r2SCAN+rVV10 predicts that the reaction Ca-O + H2O → Ca-OH + H-O of one molecule with one Ca-O bond in non-crystalline CaMgSi2O6 (at one 2.36 Å bond picked as typical, with the attacked Ca bonded to 6 O, and the leaving O to 1 Si, 1 Mg and 1 Ca at angles of 104° and 129° to the bond, with the molecule beside it, before it reacts) (remark: a learned potential made the glass; other bonds change too) has a distance from the attacked Ca to the leaving O of 2.36 Å, a distance from the attacked Ca to the molecule's O of 2.68 Å, a distance from the molecule's O to the transferred H of 0.97 Å and a distance from the leaving O to the transferred H of 3.87 Å.